Computed values

CuZnSb2 (P-3m1) was studied in r2SCAN meta-GGA, where its imaginary part of the interband dielectric function at 3 eV equals 12 and its imaginary part of the interband dielectric function at 5 eV equals 5.8.
IrTe5 (C2/m) was studied in r²SCAN+rVV10, where its imaginary part of the interband dielectric function at 3 eV equals 11 and its imaginary part of the interband dielectric function at 5 eV equals 5.2.
Within r2SCAN meta-GGA, La2ZnAl (P4/mmm) is found to have an imaginary part of the interband dielectric function at 3 eV of 9.5 and an imaginary part of the interband dielectric function at 5 eV of 5.1.
Ba2ZrIrO6 (Fm-3m) was studied in r2SCAN meta-GGA, where its imaginary part of the interband dielectric function at 3 eV equals 1.6 and its imaginary part of the interband dielectric function at 5 eV equals 2.3.
LaCu2Ag2 (I4/mmm) was studied in r2SCAN meta-GGA, where its imaginary part of the interband dielectric function at 3 eV equals 9.1 and its imaginary part of the interband dielectric function at 5 eV equals 4.7.
Within r2SCAN meta-GGA, Fr2Rh3O4 (Fmmm) is found to have an imaginary part of the interband dielectric function at 3 eV of 0.53 and an imaginary part of the interband dielectric function at 5 eV of 1.9.
hcp In (P63/mmc) was studied in r2SCAN meta-GGA, where its imaginary part of the interband dielectric function at 3 eV equals 2.8 and its imaginary part of the interband dielectric function at 5 eV equals 0.81.
Within r2SCAN meta-GGA, YbCo2 (Fd-3m) is found to have an imaginary part of the interband dielectric function at 3 eV of 10 and an imaginary part of the interband dielectric function at 5 eV of 6.3.